According to r²SCAN, AuAg2Cu [#139] has a states at Fermi level with spin-orbit coupling of 0.27 per eV per atom. According to r²SCAN, ZnCeAsO [#129] has an electrons per atom (filled shells, Ce 5d) of 1.3, a band centre from the Fermi level (filled shells, Ce 5d) of -5.04 eV, an electrons per atom (filled shells, Ce 4f) of 1.2, a band centre from the Fermi level (filled shells, Ce 4f) of -0.67 eV, an electrons per atom (filled shells, Zn 3d) of 10 and a band centre from the Fermi level (filled shells, Zn 3d) of -8.35 eV. According to r²SCAN shifted to the HSE06 gap, Rb2K2RhO4 [C2/m] has a refractive index at 589 nm (at 27° from a) of 1.69, a refractive index at 589 nm (at 3° from b) of 2.20 and a refractive index at 589 nm (at 40° from c) of 2.23. At the r²SCAN shifted to the HSE06 gap level, anhydrite II (anhydrous calcium sulfate) shows an onset of direct absorption at 1 per μm of 8.95 eV, a calculated onset above band gap of 0.86 eV, an onset of direct absorption at 10 per μm of 9.00 eV, a direct absorption at 589 nm of 0.00 per μm and an efficiency of an ideal solar cell 0.5 μm thick by direct absorption of 0.0 %. At the r²SCAN level, Ca3PdP2 [Pnma] shows a formation energy of -1.20 eV per atom. According to r²SCAN, Ba7Ir(BO3)6 [R-3] has an energy above hull of 2 meV/atom, a cohesive energy of 6.23 eV/atom, a density of 5.32 g/cm³ and a formation energy with spin-orbit coupling of -2.807 eV/atom. According to r²SCAN, RuCoTiGe [#216] has a nearest neighbours (Co–Ge) of 2.58 Å, a nearest neighbours (Ti–Co) of 2.58 Å and a nearest neighbours (Ti–Ru) of 2.58 Å. At the r²SCAN+U level, Ti2Mn2BiSr3O12 [#12] shows an electron density of states mass of 5.0 m_e, an effective density of conduction states at 300 K of 2.8e+20 per cm³, a distance to the next conduction band of its spin of 0.01 eV, a hole mass of 1.2 m_e, a hole density of states mass of 3.7 m_e and an effective density of valence states at 300 K of 1.8e+20 per cm³. According to r²SCAN, Ga4Sc2Ca [#71] has a nearest neighbours (Ga–Ga) of 2.51 Å, a nearest neighbours (Sc–Ga) of 2.82 Å and a nearest neighbours (Ca–Ga) of 3.13 Å. According to r²SCAN + SOC, Cu2Mg2Ca3Sb4 [#164] has a r2SCAN gap with the coupling of 0.20 eV. According to r²SCAN+U+rVV10 shifted to the HSE06 gap, FeHF4 [#15] has an onset of direct absorption at 1 per μm of 5.24 eV, a calculated onset above band gap of 0.06 eV, an onset of direct absorption at 10 per μm of 5.51 eV, a direct absorption at 589 nm of 0.00 per μm and an efficiency of an ideal solar cell 0.5 μm thick by direct absorption of 0.0 %. According to r²SCAN+rVV10, Y8AsTe3S3 [#166] has an interband ε2 (0.5 eV) of 57, an interband ε2 (0.75 eV) of 33, an interband ε2 (1 eV) of 20, an interband ε2 (1.25 eV) of 13, an interband ε2 (1.5 eV) of 10 and an interband ε2 (2 eV) of 10.